Computed values

Within GGA-PBE, HfN [P6<sub>3</sub>/mmc, No. 194] ((0001) biaxial strain, ε = -3%) is found to have a (0001) out-of-plane strain of 1.658 %.
HfZr<sub>2</sub>N<sub>3</sub> [P-3m1, No. 164] ((0001) biaxial strain, ε = -1%) was studied in GGA-PBE, where its (0001) out-of-plane strain equals 0.910 %.
ordered Cd<sub>0.5</sub>Zn<sub>0.5</sub>O [P3m1, No. 156] ((0001) biaxial strain, ε = -1.2%) was studied in GGA-PBEsol, where its (0001) out-of-plane strain equals 1.169 %.
Within DFT-LDA, B<sub>2</sub>NP [R3m, No. 160] ((0001) biaxial strain, ε = -0.8%) is found to have a (0001) out-of-plane strain of 0.226 %.
ScVAs<sub>2</sub> [R-3m, No. 166] ((0001) biaxial strain, ε = +0.8%) was studied in GGA-PBEsol, where its (0001) out-of-plane strain equals -0.758 %.
Ta<sub>2</sub>Nb<sub>2</sub>MoC<sub>5</sub> [R-3m, No. 166] ((0001) biaxial strain, ε = +2%) was studied in GGA-PBE, where its (0001) out-of-plane strain equals -1.508 %.
ordered MoS<sub>0.25</sub>Se<sub>1.75</sub> [P3m1, No. 156] ((0001) biaxial strain, ε = -1.2%) was studied in PBE+D3(BJ), where its (0001) out-of-plane strain equals 0.494 %.
rhombohedral BaTiO<sub>3</sub> [R3m, No. 160] ((0001) biaxial strain, ε = -3%) was studied in GGA-PBE, where its (0001) out-of-plane strain equals 0.931 %.
Within rev-vdW-DF2, Ge<sub>2</sub>SbGaTe<sub>5</sub> [P3m1, No. 156] ((0001) biaxial strain, ε = +1%) is found to have a (0001) out-of-plane strain of -1.194 %.
Al<sub>2</sub>CS [R3m, No. 160] ((0001) biaxial strain, ε = -1%) was studied in GGA-PBE, where its (0001) out-of-plane strain equals 0.425 %.
Within PBE+D3(BJ), ordered Hf<sub>0.8</sub>Zr<sub>0.2</sub>Se<sub>2</sub> [P-3m1, No. 164] ((0001) biaxial strain, ε = -1.2%) is found to have a (0001) out-of-plane strain of 0.443 %.
MgZn<sub>2</sub>O<sub>3</sub> [P-3m1, No. 164] ((0001) biaxial strain, ε = +3%) was studied in GGA-PBEsol, where its (0001) out-of-plane strain equals -2.116 %.
Within GGA-PBEsol, CrVBi2 [P-3m1] (+1.6% biaxial strain in the (0001) plane) is found to have a (0001) out-of-plane strain of -1.836 %.
Within rev-vdW-DF2, GeBi<sub>2</sub>Sb<sub>2</sub>Te<sub>7</sub> [P3m1, No. 156] ((0001) biaxial strain, ε = +2%) is found to have a (0001) out-of-plane strain of -2.190 %.
Within GGA-PBE, V<sub>2</sub>Te<sub>3</sub> [R-3, No. 148] ((0001) biaxial strain, ε = +2%) is found to have a (0001) out-of-plane strain of -1.928 %.
Within DFT-LDA, ScInGa<sub>2</sub>O<sub>6</sub> [R3, No. 146] ((0001) biaxial strain, ε = -1%) is found to have a (0001) out-of-plane strain of 0.982 %.